Simulation summary

When a germanium substitutional on antimony (site 3 of 4) in Sb<sub>2</sub>S<sub>3</sub> (antimony sulfide) (P-1, triclinic) (on 1 of 16 sublattice sites) is calculated with r2SCAN+D3(BJ) (remark: doubtful: a missing or small moment may come from starting with too little spin, or none), the substitution energy is 1.0 eV.

When a nickel substitutional on aluminum in AuAl (I4/mcm, tetragonal) (on 1 of 16 sublattice sites) is calculated with HSE06, the substitution energy is 1.6 eV.

We ran AM05 on an antimony substitutional on nickel in Ni<sub>2</sub>B (dinickel boride) (I4/mcm, tetragonal) (on 1 of 16 sublattice sites) (remark: doubtful: it includes the strain energy of another functional's geometry) and found that its substitution energy is 2.5 eV.

When an aluminum substitutional on gallium in Hf<sub>4</sub>FeGa (P4/mcc, tetragonal) (on 1 of 4 sublattice sites) is calculated with PBEsol, the substitution energy is 0.5 eV.